First-principles data

- otherwise adsorbate-free AlAs(110) surface, reaction PH3(g) + CH3* → PH2* + CH4(g) (exchange with a surface group; the molecule's H atom bonds to the surface group's C atom, and the rest of the molecule stays on the surface) at a surface Al atom, with an H-terminated As neighbour, 1.36 nm² supercell: ωB97M-V//r²SCAN+rVV10 (remark: not checked against measurements) adsorption energy before reaction, E(adsorbed) − E(separated) -1.08 eV, E(separated products) − E(separated reactants) -0.55 eV, reaction energy from separated reactants to adsorbed products, before desorption -0.87 eV, desorption energy of the gas-phase product 0.33 eV
- Nb(OEt)5 adsorbed on hydroxylated α-Al2O3(0001), with 15.3 bridging OH per nm², molecularly adsorbed at 0.73 per nm²: rev-vdW-DF2//r²SCAN+rVV10 (remark: not checked against measurements; counts from the monomer, though the vapour can be largely dimers) electronic adsorption energy ΔE_ads, exothermic negative -1.74 eV
- Si vacancy with added H near the interface of HfO2/SiO2 on Si0.75Ge0.25(001) strained to Si, 3.1 Å into the Si0.75Ge0.25 from interface 1, its upper (001) face against SiO2: HSE06 (remark: one site in one model) total spin moment in charge state 0 1 Bohr magnetons, d_min of the H atom (bond to Si, q = 0) 1.487 Å, atomic charge of H in the intrinsic atomic orbital basis, charge state 0 -0.09 e, peak single-atom spin from Hirshfeld population analysis, on Si, in the 0 charge state 0.48 Bohr magnetons
- aluminum in Fm-3m, #225, cleavage through a sheet of Cr on Al sites in the (111) plane, Γ_Cr = 3.63 nm⁻² (1 per 4 primitive 2D cells), cell charge q = 0, cleaved between atomic planes spaced by 2.30 Å: RPBE on rescaled r²SCAN geometries (remark: not checked against measurements) rigid ΔW_sep per Cr atom (doped minus pure crystal) 0.26 eV, maximum traction under rigid separation (estimated at the r2SCAN peak-traction opening) 12.1 GPa, relative change in cohesive strength vs. the pure crystal (estimated at the r2SCAN peak-stress separation) 12.3 %
- clean (100) surface of TiN, reaction AlMe2(OiPr) → AlMe(OiPr)* + Me* (AlMe2(OiPr) = isopropoxodimethylaluminium), surface cell area 1.16 nm²: rev-vdW-DF2//r²SCAN+rVV10 (remark: r2SCAN+rVV10 missed its lab check on barriers) activation barrier relative to the adsorbed state 1.95 eV, TS energy relative to separated reactants -0.49 eV
- wurtzite aluminum nitride in P63mc, #186, vacancy on Al's site, defects of charge -3 at 1×10²⁰ cm⁻³, no scattering by free electrons or holes, mean over crystal directions: HSE06 (partly with r²SCAN force constants) + T-matrix and Boltzmann transport (remark: the same calculation in r2SCAN missed its lab check on dopants that give free carriers; the defect's scattering is probably a little low; a lower structure may have been missed; this charge state may not be the stable one) κL reduction at 300 K 60 %, extra thermal resistivity at T = 300 K 4.4 m K/kW
- 180° domain wall on the (010) plane of Pca2_1 Hf0.5Zr0.5O2, with the tetragonal pattern kept and the polar layers in register, cations ordered in planes that alternate along c, at +1% biaxial strain across the polar axis: PBEsol (remark: not checked against measurements) areal energy density of the domain wall 309 mJ/m², energy barrier for collective wall migration by one step (O remains in its cation tetrahedron) 54.1 mJ/m², change of P across the DW, with O remaining inside its cation tetrahedron 101.8 μC cm⁻²
- InGaZnO4 (R3m) with [Hf_Zn] = 7.7×10²⁰ cm⁻³ (6.25% of all Zn sites), crystalline, Ga and Zn in distinct layers, ordered neutral dopants, lattice constants fixed at pristine r2SCAN values, SOC neglected: TASK on r²SCAN geometries (remark: not checked against measurements) Fermi velocity relative to that of the undoped band, corrected for supercell zone folding 1, unfolded spectral weight at the Fermi wave vector kF 99 %, site-projected band weight on Hf (Fermi surface) 0.5 %, replaced-atom character of the undoped band at the Fermi surface 0.5 %
- SiHBr3/W(110): r²SCAN+rVV10//rev-vdW-DF2 (remark: the same calculation in rev-vdW-DF2 missed its lab check on binding energies; some starts fell apart, so it may be short-lived) adsorption Gibbs free energy ΔG_ads(T, p) at T = 200 °C and p = 10 Pa, harmonic approximation 0.21 eV, adsorption Gibbs free energy ΔG_ads(T, p) at T = 300 °C and p = 10 Pa, harmonic approximation 0.46 eV, adsorption Gibbs free energy ΔG_ads(T, p) at T = 400 °C and p = 10 Pa, harmonic approximation 0.71 eV
- gaseous ZrCp2⁻, quartet, anion of: bis(cyclopentadienyl)zirconium: ωB97X-D3(BJ) shortest Zr–C bond length (central atom to ligand) 2.457 Å, largest Zr–C separation between centre and ligand 2.515 Å, θ(Cp-Zr-Cp) 148 deg
- EtOH adsorbed on Si(100)-(2×1), with one H on each dimer atom, molecularly adsorbed at 0.85 per nm²: r²SCAN+rVV10 shortest non-bonded adsorbate O to surface Si distance 3.26 Å
- methyl-terminated amorphous SiO2 with residual OH (2.8 Si-CH3 and 1.4 OH per nm²), a model of SiOCH, reaction O-[C3H9Si]* + CoCp2 → O-Co(C5H5)* + [C3H9Si]C5H5 (CoCp2 = bis(cyclopentadienyl)cobalt) at a full inhibitor layer of (dimethylamino)trimethylsilane (bound by SiMe3(NMe2) + H* → SiC3H9* + C2H7N; 0.7 per nm²), surface cell area 1.45 nm²: rev-vdW-DF2//r²SCAN+rVV10 (remark: not checked against measurements; a higher saddle may lie on the way; from a constrained structure, not a true saddle; one patch of a glass that a learned potential made; the slab may have a lower form) TS energy relative to separated reactants 2.24 eV, activation barrier relative to the adsorbed state 2.79 eV
- cobalt monosilicide in P213, #198, free-standing 0.81 nm diameter [110] nanowire, 30 atoms per unit cell, composition Co15Si15, T = 300 K, transport along the wire axis, projected onto atomic spheres: r2SCAN (remark: magnetic here, unlike the bulk, perhaps spuriously) relative contribution of under-coordinated atoms to the ballistic conductance 87.0 %
- reaction SiH2OCH3* → SiHOCH3* + H* on Si-terminated ZrSi2(021) (axes c < a < b): r²SCAN+rVV10//rev-vdW-DF2 (remark: the same calculation in rev-vdW-DF2 missed its lab check) ETS − EIS, with the adsorbed reactant as initial state 0.54 eV
- reaction Al(EtCp)(CH3)* → Al(EtCp)* + CH3* on Al/Ir-terminated IrAl(110): harmonic transition-state theory on r²SCAN+rVV10//rev-vdW-DF2 (remark: the same calculation in rev-vdW-DF2 missed its lab check on barriers; close to its periodic image, so may depend on the cell's size; a lower path, on which other bonds change too, may exist; a much lower path may exist) log10 of the forward rate constant in s⁻¹ at 200 °C -7.0, log10 of the forward rate constant in s⁻¹ at 300 °C -3.8, log10 of the forward rate constant in s⁻¹ at 400 °C -1.5, base-10 logarithm of the per-site reverse rate constant in s⁻¹ at 300 °C and unit coverages -0.6
- gas-phase reaction SiH2F2 → SiHF + HF: CCSD(T)//PBE0-D3(BJ) (remark: the same calculation in ωB97M-V missed its lab check on main-group barriers) Eyring activation enthalpy at 298 K (single step) 382.3 kJ/mol
- InGaZnO4 (amorphous, low density, 5.53 g/cm³), O atom (bonded to 1 In, 1 Ga and 2 Zn; to 1 In and 3 Zn without the defect; 3.07 Å from the defect) at interstitial H (charge -1; as H on metal; nearest metals Zn at 1.6 Å, Zn at 1.7 Å, In at 3.2 Å, In at 3.4 Å and Zn at 3.4 Å): r2SCAN (remark: such values missed their lab check; a learned potential made the glass; usually not the lowest form at this charge) ¹⁷O C_Q -2.92 MHz, quadrupolar asymmetry 0.42
- the gas-phase dissociative ionization e⁻ + Ta(NtBu)(NMe2) → Ta(NtBu)⁺ + NMe2 + 2 e⁻: r²SCAN-D4//ωB97X-D3(BJ) (remark: not checked against measurements; a ground state's spin is unsure) 0 K thermochemical limit for the reaction 10.39 eV
- beta-Ga2O3 in C2/m, Si on Ga's site, tetrahedral Ga site, charge +1, no free-carrier scattering, averaged over directions: HSE06 (partly with r²SCAN force constants) + T-matrix and Boltzmann transport (remark: the same calculation in r2SCAN missed its lab check on dopants that give free carriers; the defect's scattering is probably a little low) lattice thermal conductivity at 300 K for a defect concentration of 1 × 10¹⁷ cm⁻³ 16.2 W/m·K, kL (300 K, defect conc. 1e18 cm⁻³) 16.2 W/m·K, lattice thermal conductivity at 300 K for a defect concentration of 1 × 10¹⁹ cm⁻³ 16.0 W/m·K, lattice thermal conductivity at 300 K for a defect concentration of 1 × 10²⁰ cm⁻³ 14.5 W/m·K, lattice part of the thermal conductivity at 300 K with 1 × 10²¹ defects per cm³ 9.52 W/m·K
- polar orthorhombic (Pca21) HfO2, (001) film at 0% biaxial strain: HSE06 on r²SCAN+rVV10 geometries (remark: not checked against measurements) calculated band gap 6.14 eV
- amorphous In-Ga-O with In:Ga = 1:5, Ga atom (bonded to 4 O at 1.84 to 1.88 Å) (the higher in coupling of 2 such), non-defective cell, melt-quench realization 1: r²SCAN with semicore states (remark: such values missed their lab check; a learned potential made the glass) NQCC C_Q for Ga-71 28.7 MHz
- N(CH3)3 adsorbate on the Al/Sc-terminated Al3Sc(111) facet: rev-vdW-DF2 change in zero-point energy upon adsorption 0.06 eV, net QTAIM charge on the adsorbate -0.07 e, adsorption-induced work function shift Δφ for a surface area of 1.16 nm² per adsorbate -0.75 eV, highest harmonic vibrational frequency of the adsorbate 3026 cm-1
- titanium silicocarbide in P63/mmc, #194, Co_i migration: HSE06 on r²SCAN geometries (remark: not checked against measurements; a hybrid on so coarse a k-mesh is unreliable in a metal) migration energy in the (001) plane 0.67 eV
- gas-phase reaction W(NEt2)5 → WH(NEt2)4 + EtN=CHMe: PBE0-D3(BJ) magnitude of the imaginary frequency at the transition state 523 cm-1, interatomic distance between carbon and hydrogen in the transition state, for the bond that breaks 1.790 Å, interatomic distance between tungsten and nitrogen in the transition state, for the bond that breaks 2.272 Å, RTS(W-H) for bond formation 1.881 Å